compound & case & theory & remark & O 1s binding energy shift without final-state effects, relative to the O average in the defect-free film [eV] & initial-state O 1s core-level binding energy shift relative to the same atom in the defect-free structure [eV] \\
\hline
low-density amorphous structure of InGaZnO4 at 4.75 grams per cubic centimetre & O atom (bonded to 2 In and 1 Ga; 2.97 Å from the defect) at interstitial H (charge -1; as a hydroxyl; nearest metals Ga at 2.3 Å, Zn at 2.4 Å, In at 2.6 Å, Zn at 2.9 Å and In at 3.0 Å) & DFT-r2SCAN & not checked against measurements; a learned potential made the glass; metals trap two of the electrons, and in HSE06 such forms are almost never as stable as charge +1; without the cell's charged background, about 0.2 eV higher per unit of positive charge; with the core hole its sign may differ & 0.26 & -0.52 \\